DFT results

Ba4SbBr5 (No. 12), tellurium substitutional on bromine (3-fold site), sublattice concentration 1/15 | HSE06 | calculated maximum gap around the Fermi energy: 2.065 eV | calculated occupied-unoccupied gap: 0.000 eV
Co2AgAl (No. 187), magnesium substitutional on silver, sublattice concentration 1/9 | PBEsol+DMFT | highest long-lived on-site d-electron moment in the paramagnetic (PM) phase: 0.473 Bohr magnetons | largest instantaneous d-shell magnetic moment: 1.490 Bohr magnetons
La10Sn4O3 (I4/mmm) | TM | density of electronic states g(E) within roughly 0.4 eV on either side of the Fermi level: 0.874 states/eV per atom
Pd2Se3 (No. 60) | PET-OMAD-S (machine-learned potential) | mean atomic volume: 19.1 A^3/atom
K3Ag3Sb2 (R-3m) | DD-r2SCANH | calculated maximum gap around the Fermi energy: 2.016 eV | calculated occupied-unoccupied gap: 2.016 eV
Gd3TaO7 (C2221), Se substituting for O (site 3 of 5), 1 in 28 | PBE0 | calculated maximum gap around the Fermi energy: 4.505 eV | calculated occupied-unoccupied gap: 4.505 eV | net spin magnetic moment per cell: 84 Bohr magnetons | largest local magnetic moment (spin contribution): 6.934 Bohr magnetons
aluminate sodalite Sr4Al6O12S, tin substitutional on aluminum, sublattice concentration 1/12 | r2SCAN | substitution energy E_sub: 6.45 eV
ScFe4P2 (No. 136) | PBEsol | density of electronic states g(E) within roughly 0.4 eV on either side of the Fermi level: 0.973 states/eV per atom | electron spin polarization in an energy window around E_F: -6.45 % | largest local magnetic moment (spin contribution): 0.650 Bohr magnetons
HgZn4Te5 (I-4m2) | HSE06 | calculated E_g (direct): 1.534 eV
TaV3Pd4 (No. 107) | r2SCAN | mean atomic volume: 14.8 A^3/atom
Sr4BiBr5 (C2/m), (100) surface, 9.2 Å film | r2SCAN+D4 | electron affinity (EA): 1.74 eV
TiVN (P3m1), (11-20) surface, 5.8 Å film | PBEsol | magnetization M: 0.18 Bohr magnetons per atom